Calculated properties

Formula; Symmetry; Case; Theory; Result
triclinic C22H18Cl2N2Pd; P-1; at 4 GPa; r²SCAN+D3(BJ); "maximum first-shell bond length around palladium 2.004 Å; ΔV/V -15.44 %"
monoclinic HfPd2Se6; C2/m; +2% biaxial strain in the (010) plane; r²SCAN+rVV10; "maximum first-shell bond length around palladium 2.579 Å; strain perpendicular to the (010) plane -0.628 %"
triclinic MnPd4; P-1; -0.5% uniaxial strain along [010]; r²SCAN; "maximum first-shell bond length around palladium 2.786 Å; average lateral strain 0.179 %"
Pd5Ni4; Immm; -; r²SCAN; maximum first-shell bond length around palladium 2.777 Å